Computed values

RPBE gives the Σ3 [1-10] (441)_1/(225)_2 asymmetric tilt boundary in a bcc W bicrystal (remark: not checked against measurements) a work of separation of 4.66 J/m².

ωB97M-V/SMD//B3LYP-D4 with 12 explicit outer waters predicts that [Fe(CH₃S)(H₂O)₅]²⁺ in aqueous solution (octahedral, sextet, ligand bound by 1 thiol S; ligand, in any protonation state: methanethiolate) (remark: a ligand is largely a radical, so the oxidation state is only formal) has an intrinsic atomic orbital charge summed over the explicit outer waters of 0.67 e.

r2SCAN with a full core hole predicts that an O atom (neighbours Ga at 1.84 Å (which has 4 O), Zn at 1.95 Å (4 O), In at 2.07 Å (5 O)) in amorphous InGaZnO4 (defect-free, quenched sample 2, 1 eV broadening, energy scale calibrated to ZnO's measured peak) (remark: not checked against measurements; a learned potential made the glass) has a X-ray absorption cross-section σ at O K-edge peak 1 of 4 of 0.82 Mb, a σ_abs at O K-edge peak 2 of 4 of 1.02 Mb, an O K-edge XANES intensity at the top of peak 3 of 4 (as a cross section) of 0.41 Mb and an O K-edge absorption cross section at the 4th of 4 peaks of 0.47 Mb.

r2SCAN-D4/SMD//B3LYP-D4 gives Ge–Si bond cleavage in GeH(GeH₃)(SiH₃)-SiH₃ (a cluster model of SiGe) by F⁻ in aqueous solution (extra explicit H2O: 3, etchant: 1 mol/L, pathway: direct, no adduct) (remark: this method missed its lab check; no saddle was found, so a constrained structure stands in for it) a G(TS1) − G(separated reactants) for Ge-F formation and Ge-Si cleavage at 25 °C of 175.3 kJ mol⁻¹ and a Gibbs free energy of TS2 (Ge–O bond formation) relative to the separated reactants at 25 °C of 181.3 kJ mol⁻¹.

r2SCAN+rVV10 predicts that pseudomorphic Rh on monolayer h-BN has an in-plane biaxial strain relative to the film's own bulk fcc (111) (positive = tensile) of -6.7 %.

r2SCAN-D4//PBE0-D3(BJ) gives the gas-phase reaction ZnH(OMe) → ZnH + OMe (remark: not checked against measurements) a BDE at 298 K of 341.2 kJ mol⁻¹.

PBE0-D3(BJ)//ωB97X-D3(BJ) predicts that the gas-phase ion-pair formation e⁻ + AlMe2(NHtBu) → AlMe(NHtBu)⁺ + CH3⁻ + e⁻ (remark: not checked against measurements) has a thermodynamic threshold (T = 0 K) of 9.33 eV.

RPBE predicts that 6-atom tungsten cluster on the (111) surface of copper (lowest-energy geometry found, no chemical reaction with the support) (remark: the same calculation in r2SCAN+rVV10 missed its lab check; a larger cell may hold a lower, longer shape; rests on an intact structure that is metastable against reacting with the surface) has an island binding energy per atom with respect to well-separated adatoms (> 0 if bound) of 2.78 eV, an E_(N−1) + E_1 − E_N (adsorbed clusters and isolated adatom) of 3.51 eV, an energy per atom above the bulk-metal reference of 2.25 eV, an E_bind per atom, free-atom reference (positive = stable) of 5.40 eV, a fragmentation energy into adsorbed clusters of 4 and 2 atoms of 3.53 eV and a fragmentation energy into adsorbed clusters of 3 and 3 atoms of 2.86 eV.

DFT (PBEsol) predicts that In (I4/mmm) has a lattice parameter a of 3.223 Å and a unit cell dimension c of 4.921 Å. Experiment gives it a = 3.252, c = 4.946 Å (tetragonal, 299 K).

DFT (r2SCAN) predicts that the (0001) surface of TaN (P-6m2) (WC-type structure, 17.3 Å slab, with a stepped cut in a cell of 2.94 × 5.09 Å, for the Ta atom 1.13 Å below the outermost atom) (remark: r2SCAN probably overstates the clean faces' magnetism) has a q_Bader of 1.37 e and a nearest Ta–N separation of 1.94 Å.

rev-vdW-DF2 gives 3-atom Mo nanocluster on adsorbate-free beta-Si₃N₄(0001) (unreacted adsorbed state) (remark: the same calculation in r2SCAN+rVV10 missed its lab check; the surface is metastable, as it has a lower form) an energy of the heaped or upright form less the flat-lying form of 0.43 eV.

DFT (r2SCAN) gives off-center C on the Ni site in dinickel silicide (Pnma, No. 62) (4c nickel site, first neighbor a silicon atom 2.29 Å away) (remark: not checked against measurements) a formation energy above that of the most favorable C site, at the Ni-rich extreme where the formation energy of a native defect falls to zero of 1.81 eV, a formation energy above that of the most favorable C site, at the Si-rich extreme where the formation energy of a native defect falls to zero of 0.00 eV and an E_f − E_f,min for C sites at mid-range chemical potentials of 0.29 eV.

RPBE gives titanium disilicide (Fddd, No. 70) (C54-type, b < a < c setting, uniaxial deformation normal to the (001) plane, zero transverse strain) a true axial stress σ_t under 1.2% tensile strain of 4.48 GPa, a true axial stress σ_t under 3% tensile strain of 10.2 GPa, a true axial stress σ_t under 6% tensile strain of 17.3 GPa and a true axial stress σ_t under 9% tensile strain of 22.3 GPa.

B2GP-PLYP-D3(BJ)//ωB97X-D3(BJ) predicts that the gas-phase dissociative ionization e⁻ + BH2 → BH⁺ + H + 2 e⁻ (remark: not checked against measurements) has a thermodynamic threshold (T = 0 K) of 13.12 eV.

PBEsol (partly with r2SCAN force constants) + T-matrix and Boltzmann transport gives Al(B) in c-boron monoarsenide (neutral, defect concentration 1 × 10²⁰ cm⁻³) (remark: the same calculation in r2SCAN missed its lab check) a thermal conductivity (lattice part, 200 K) of 255 W/m-K, a thermal conductivity (lattice part, 400 K) of 154 W/m-K and a thermal conductivity (lattice part, 600 K) of 117 W/m-K.

ωB97M-V/SMD//B3LYP-D4 predicts that intermediate 1 in the scission of the Si-O bond of SiO₂ (cluster model Si(OSiH₃)₂(OH)-OSiH₃) by the H₂F₃⁻ anion in an aqueous medium (3 further explicit waters, etchant at 1 mol/L, associative path; at this point: adduct) has a Si-O Wiberg bond order (bond to the leaving group) of 0.50, a net atomic charge of the silicon centre from intrinsic atomic orbitals of 1.89 e, a leaving O atom charge (IAO) of -0.99 e and a new-bond Si–F Wiberg index of 0.47.

r2SCAN-D4//ωB97X-D3(BJ) predicts that the gas-phase ion-pair dissociation e⁻ + SiClBrI → SiBrI⁺ + Cl⁻ + e⁻ (remark: not checked against measurements) has a thermodynamic threshold (T = 0 K) of 8.31 eV.

hybrid DFT (HSE06) predicts that O_i near the SiO₂/Si₃N₄ interface (5.5 Å into the amorphous SiO2 from interface 1, bonded to 2 Si at charge 0, bonded to 2 Si at charge -2, Fermi level at the VBM of amorphous Si3N4, against O2 molecules) (remark: one site in one model; not converged with the cell's size; its depth differs with its charge; not checked against measurements) has a formation energy (q = -2) of 4.40 eV.

r2SCAN+rVV10 gives the reaction MoO2(acac)2 → C10H13MoO6* + H* (by C-H scission; MoO2(acac)2 = bis(acetylacetonato)dioxomolybdenum) at a full inhibitor layer of acetylacetone (enol) (bound by Hacac → C5H7O2* + ½ H2; 3.3 per nm²), less one molecule per cell, on pristine Mo(110) (in-plane cell area 1.54 nm²) (remark: not checked against measurements; the inhibitors move aside, over an unknown barrier) an E_TS relative to the separated reactants of -2.33 eV, a ΔE‡ (from the adsorbed state) of 0.62 eV, a shift of the transition-state energy by the inhibitor, inhibited less uninhibited surface, each at its best site of 4.21 eV and a reaction energy to the adsorbed products, relative to the separated reactants of -3.04 eV.

DFT (r2SCAN) gives tungsten diffusion by exchange with a vacancy in Ru-Ti compound RuTi (Pm-3m, No. 221) (Ru-site substitutional–vacancy pair, vacancy also on the Ru site) a Bader charge of W in the lowest-energy configuration of -1.09 e, a local magnetic moment on W in the most stable configuration of 0.0 μB, a relaxation volume Ω_rel of the lowest-energy state of -1.0 Å^3, a nearest tungsten-titanium separation in the lowest-energy state of 2.65 Å and a nearest tungsten-ruthenium separation in the lowest-energy state of 3.09 Å.

PBE0-D3(BJ) on r2SCAN+rVV10 geometries predicts that the reaction Si-O + H2O → Si-OH + H-O of one molecule with one Si-O bond in Si₂₈B₆P₄O₇₅ glass (a borophosphosilicate with Si, B and P in the atomic proportions 14:3:2) (lowest-lying among such bonds considered) (remark: the same calculation in r2SCAN+rVV10 missed its lab check on reaction energies; the glass is a bond-switching model) has an energy of reaction from the separated gas molecule and glass, negative when energetically favored of -0.68 eV.

HSE06-D3(BJ)//r2SCAN+rVV10 predicts that the reaction Si-H* + HfI4 → Si-HfI3* + HI on silicon (100) surface, 2×1 dimer reconstruction, with one hydrogen atom on each dimer atom (in-plane cell area 1.18 nm²) (remark: r2SCAN+rVV10 missed its lab check on barriers) has a ΔE‡ (from the adsorbed state) of 1.49 eV and an E_TS relative to the separated reactants of 0.65 eV.

DFT (r2SCAN) gives the 12 O atoms (those within 4 Å of the defect) at an O vacancy (charge 0; the missing O was bonded to 1 In, 1 Ga and 2 Zn; nearest metals Ga at 1.7 Å, Zn at 1.7 Å, In at 1.8 Å, Zn at 2.3 Å and In at 3.4 Å) in In-Ga-Zn oxide (amorphous, 1:1:2 metal atomic ratio) (remark: not checked against measurements; a learned potential made the glass) an average initial-state O 1s BE shift vs. the same atoms in the defect-free cell of 0.02 eV.

RPBE + transition-state theory with a kT/h prefactor gives an O-vacancy defect near the SiO₂–4H-SiC(11-20) interface (0.0 Å into the amorphous SiO2 from interface 1, total charge 0, reaction: Si-Si + H2 → Si-H + H-Si) (remark: one path at one site in one model; may include a change elsewhere in the stack; not checked against measurements) a zero-point-corrected log10 of the reverse reaction rate in s⁻¹ at 125 °C of -6.6 and a zero-point-corrected log10 of the reverse reaction rate in s⁻¹ at 400 °C of 1.6.